First-principles data

CsGaSnTe3 [Cmcm] / r2SCAN+rVV10 / absorptance averaged over the solar spectrum in the opaque limit: 68 % / luminous transmittance of a 10 nm thick film: 49 % / hyperbolic window width: 0.00 eV / mean interband ε″ (800–2500 nm): 3.4